Simulation summary

[r2SCAN] amorphous In-Ga-Zn oxide (In:Ga:Zn = 3:2:1), In atom (neighbours O at 2.07, 2.16, 2.18, 2.29, 2.30 and 2.33 Å; nearest metal In at 3.29 Å), defect-free, quenched sample 6 (remark: not checked against measurements; a learned potential made the glass): In 1s binding energy shift in the initial-state approximation, relative to the In mean in the pristine film = -0.05 eV
[r2SCAN] amorphous In-Ga oxide (In:Ga = 3:1), In atom (bonded to 6 O; 3.83 Å from the defect) at an O vacancy (charge +2; the missing O was bonded to 2 In and 1 Ga; nearest metals Ga at 2.3 Å, In at 2.5 Å, In at 2.5 Å, Ga at 2.6 Å and In at 2.9 Å) (remark: not checked against measurements; a learned potential made the glass; without the cell's charged background, about 0.2 eV higher per unit of positive charge; with the core hole its sign may differ): In 1s binding energy shift in the initial-state approximation, relative to the In mean in the pristine film = 0.31 eV, defect-induced initial-state shift in the In 1s binding energy of the same atom = 0.26 eV
[r2SCAN] amorphous phase of In-Ga-Zn-O with 4:1:1 cation stoichiometry, In atom (bonded to 6 O; 3.52 Å from the defect) at an O vacancy with one H 3.2 Å away (charge -1; as H on metal; the missing O was bonded to 2 In, 1 Ga and 1 Zn; the metals nearest to the vacant site are Ga at 1.5 Å, In at 1.9 Å, In at 2.1 Å, Ga at 3.7 Å and In at 3.8 Å) (remark: not checked against measurements; a learned potential made the glass; it may ionize in a larger cell; metals trap two of the electrons, and in HSE06 such forms are almost never as stable as charge +1; includes a lasting rearrangement of the glass; without the cell's charged background, about 0.2 eV higher per unit of positive charge; with the core hole its sign may differ): In 1s binding energy shift in the initial-state approximation, relative to the In mean in the pristine film = -0.03 eV, defect-induced initial-state shift in the In 1s binding energy of the same atom = -0.10 eV
[r2SCAN] amorphous phase of In-Ga-Zn-O with 3:1:1 cation stoichiometry, In atom (bonded to 4 O; 3.70 Å from the defect) at an O vacancy (charge +2; the missing O was bonded to 2 In and 2 Zn; nearest metals Zn at 2.2 Å, In at 2.5 Å, Zn at 2.6 Å, In at 2.7 Å and Zn at 3.6 Å) (remark: not checked against measurements; a learned potential made the glass; without the cell's charged background, about 0.2 eV higher per unit of positive charge; with the core hole its sign may differ): In 1s binding energy shift in the initial-state approximation, relative to the In mean in the pristine film = 0.06 eV, defect-induced initial-state shift in the In 1s binding energy of the same atom = 0.01 eV
[r2SCAN] a-InGaO (In:Ga = 2:1), In atom (bonded to 6 O; 3.12 Å from the defect) at interstitial H (charge +1; as a hydroxyl; nearest metals In at 2.5 Å, In at 2.7 Å, Ga at 2.7 Å, In at 2.7 Å and In at 2.9 Å) (remark: not checked against measurements; a learned potential made the glass; without the cell's charged background, about 0.2 eV higher per unit of positive charge; with the core hole its sign may differ): In 1s binding energy shift in the initial-state approximation, relative to the In mean in the pristine film = -0.33 eV, defect-induced initial-state shift in the In 1s binding energy of the same atom = 0.11 eV
[r2SCAN] a-InZnO (In:Zn = 5:1), In atom (bonded to 5 O; 2.86 Å from the defect) at an O vacancy holding two H (charge +2; as one H on metal and a hydroxyl; the missing O was bonded to 3 In; nearest metals In at 2.0 Å, In at 2.3 Å, In at 2.7 Å, Zn at 2.8 Å and In at 3.5 Å) (remark: not checked against measurements; a learned potential made the glass; without the cell's charged background, about 0.2 eV higher per unit of positive charge; with the core hole its sign may differ): In 1s binding energy shift in the initial-state approximation, relative to the In mean in the pristine film = 0.24 eV, defect-induced initial-state shift in the In 1s binding energy of the same atom = 0.54 eV
[r2SCAN] a-InZnO (In:Zn = 2:1), In atom (bonded to 5 O; 2.68 Å from the defect) at an O vacancy holding one H (charge +1; as H on metal; the missing O was bonded to 3 In and 1 Zn; nearest metals In at 2.0 Å, Zn at 2.2 Å, In at 2.2 Å, In at 2.7 Å and Zn at 3.3 Å) (remark: not checked against measurements; a learned potential made the glass; without the cell's charged background, about 0.2 eV higher per unit of positive charge; with the core hole its sign may differ): In 1s binding energy shift in the initial-state approximation, relative to the In mean in the pristine film = 0.40 eV, defect-induced initial-state shift in the In 1s binding energy of the same atom = 0.07 eV
[r2SCAN] amorphous In-Ga-Zn oxide (In:Ga:Zn = 2:3:1), In atom (bonded to 6 O; 3.59 Å from the defect) at an O vacancy (charge +2; the missing O was bonded to 2 In and 2 Ga; nearest metals Ga at 2.4 Å, In at 2.5 Å, Ga at 2.6 Å, In at 2.9 Å and In at 3.6 Å) (remark: not checked against measurements; a learned potential made the glass; without the cell's charged background, about 0.2 eV higher per unit of positive charge; with the core hole its sign may differ): In 1s binding energy shift in the initial-state approximation, relative to the In mean in the pristine film = 0.06 eV, defect-induced initial-state shift in the In 1s binding energy of the same atom = 0.19 eV
[r2SCAN] amorphous phase of In-Ga-Zn-O with 1:3:6 cation stoichiometry, In atom (with a share of the trapped electrons; neighbours O at 2.12, 2.42 and 2.55 Å; H at 1.90 Å; nearest metal Ga at 2.74 Å; 1.69 Å from the defect) at an O vacancy with one H 2.4 Å away (charge -1; as H on metal; the missing O was bonded to 2 In, 1 Ga and 1 Zn; the metals nearest to the vacant site are In at 1.7 Å, Ga at 1.9 Å, Zn at 2.3 Å, In at 2.6 Å and Zn at 3.4 Å) (remark: not checked against measurements; a learned potential made the glass; it may ionize in a larger cell; metals trap two of the electrons, and in HSE06 such forms are almost never as stable as charge +1; without the cell's charged background, about 0.2 eV higher per unit of positive charge; with the core hole its sign may differ): In 1s binding energy shift in the initial-state approximation, relative to the In mean in the pristine film = 0.22 eV, defect-induced initial-state shift in the In 1s binding energy of the same atom = -0.23 eV
[r2SCAN] amorphous phase of In-Ga-Zn-O with 5:1:3 cation stoichiometry, In atom (bonded to 5 O; 3.75 Å from the defect) at an O vacancy (charge +2; the missing O was bonded to 1 In and 3 Zn; nearest metals Zn at 2.2 Å, In at 2.2 Å, Zn at 2.3 Å, Zn at 2.3 Å and In at 2.8 Å) (remark: not checked against measurements; a learned potential made the glass; without the cell's charged background, about 0.2 eV higher per unit of positive charge; with the core hole its sign may differ): In 1s binding energy shift in the initial-state approximation, relative to the In mean in the pristine film = -0.18 eV, defect-induced initial-state shift in the In 1s binding energy of the same atom = -0.01 eV
[r2SCAN] amorphous phase of In-Ga-Zn-O with 2:1:1 cation stoichiometry, In atom (bonded to 5 O and 1 H; to 5 O without the defect; 2.30 Å from the defect) at an O vacancy holding one H (charge -1; as H on metal; the missing O was bonded to 1 In, 1 Ga and 1 Zn; nearest metals Ga at 1.5 Å, In at 1.9 Å, Zn at 2.4 Å, Ga at 3.4 Å and Ga at 3.6 Å) (remark: not checked against measurements; a learned potential made the glass; it may ionize in a larger cell; metals trap two of the electrons, and in HSE06 such forms are almost never as stable as charge +1; without the cell's charged background, about 0.2 eV higher per unit of positive charge; with the core hole its sign may differ): In 1s binding energy shift in the initial-state approximation, relative to the In mean in the pristine film = 0.02 eV, defect-induced initial-state shift in the In 1s binding energy of the same atom = 0.03 eV
[r2SCAN] a-InGaO (In:Ga = 1:1), In atom (bonded to 5 O; to 4 O without the defect; 2.72 Å from the defect) at interstitial H (charge -1; as a hydroxyl; nearest metals Ga at 2.6 Å, In at 2.7 Å, In at 2.9 Å, In at 2.9 Å and Ga at 2.9 Å) (remark: not checked against measurements; a learned potential made the glass; metals trap two of the electrons, and in HSE06 such forms are almost never as stable as charge +1; without the cell's charged background, about 0.2 eV higher per unit of positive charge; with the core hole its sign may differ): In 1s binding energy shift in the initial-state approximation, relative to the In mean in the pristine film = 0.09 eV, defect-induced initial-state shift in the In 1s binding energy of the same atom = 0.03 eV
[r2SCAN] amorphous phase of In-Ga-Zn-O with 2:1:3 cation stoichiometry, In atom (bonded to 6 O; to 5 O without the defect; 2.94 Å from the defect) at interstitial H (charge -1; as a hydroxyl; nearest metals Zn at 2.5 Å, Ga at 2.7 Å, Zn at 2.7 Å, In at 2.9 Å and In at 2.9 Å) (remark: not checked against measurements; a learned potential made the glass; it may ionize in a larger cell; metals trap two of the electrons, and in HSE06 such forms are almost never as stable as charge +1; includes a lasting rearrangement of the glass; without the cell's charged background, about 0.2 eV higher per unit of positive charge; with the core hole its sign may differ): In 1s binding energy shift in the initial-state approximation, relative to the In mean in the pristine film = -0.64 eV, defect-induced initial-state shift in the In 1s binding energy of the same atom = -0.80 eV
[r2SCAN] amorphous InGaZnO4 of low density (5.24 g/cm³), In atom (bonded to 5 O; 3.73 Å from the defect) at interstitial H (charge +1; as a hydroxyl; nearest metals Zn at 2.4 Å, Zn at 2.4 Å, Zn at 2.7 Å, In at 2.8 Å and Ga at 2.9 Å) (remark: not checked against measurements; a learned potential made the glass; includes a lasting rearrangement of the glass; without the cell's charged background, about 0.2 eV higher per unit of positive charge; with the core hole its sign may differ): In 1s binding energy shift in the initial-state approximation, relative to the In mean in the pristine film = 0.23 eV, defect-induced initial-state shift in the In 1s binding energy of the same atom = 0.16 eV
[r2SCAN] amorphous In-Zn oxide (In:Zn = 1:2), In atom (bonded to 6 O; 2.84 Å from the defect) at an O vacancy holding two H (charge 0; as two H on metals; the missing O was bonded to 1 In and 3 Zn; nearest metals Zn at 1.8 Å, In at 1.8 Å, Zn at 2.2 Å, Zn at 2.7 Å and In at 3.2 Å) (remark: not checked against measurements; a learned potential made the glass; with the core hole its sign may differ): In 1s binding energy shift in the initial-state approximation, relative to the In mean in the pristine film = 0.38 eV, defect-induced initial-state shift in the In 1s binding energy of the same atom = -0.07 eV